Compound & System & Method & Remark & E_B(Cu 2p3/2) (E_F = 0, calibrated to one experimental line) [eV] & XPS chemical shift of Cu 2p3/2 from the substrate component [eV] \\
\hline
clean Cu(100) & surface Cu atom (bonded to H and 8 Cu, and to Si of the adsorbate; 0.1 Å above the adsorbate-free surface's top heavy atom; one of 2 alike) beside the adsorbed product of the step SiH2Cl2 → SiH2Cl* + Cl*, at a coverage of 0.99/nm² & PBEsol ΔSCF on r²SCAN+rVV10 geometries & its lab check passed, but had no case like this; the product may have lower forms & 933.05 & 0.24 \\